Calculated properties

## adsorbate-free Mo(110), surface Mo atom (bonded to 10 Mo, and to O and Si of the adsorbate; 0.2 Å above the adsorbate-free surface's top heavy atom) beside reacted Si(nPr)(OMe)3 (split into C5H13O2Si (on Mo) and CH3O (on Mo)), coverage 0.65 per nm²
RPBE ΔSCF on r2SCAN+rVV10 geometries results
remark: its lab check passed, but had no case like this; other products may be lower
core-level Mo 3d5/2 binding energy (from the Fermi level, calibrated to one measured line): 227.82 eV
core-level Mo 3d5/2 binding-energy shift (relative to the substrate's own line): -0.07 eV